UBi (Pm-3m) by r2SCAN+rVV10 => centroid of the occupied Bi 6p PDOS (EF = 0) -2.47 eV